the Sc_Ni defect 1.4 Å beneath the Al-terminated (100) surface of NiAl was studied in RPBE on rescaled rev-vdW-DF2 geometries (remark: the same calculation in rev-vdW-DF2 missed its lab check on pure metals; metastable, as a structure with a displaced host atom lies lower), where its E_seg (vs. equivalent site 4.3 Å deep, negative when this site is preferred) equals -0.77 eV.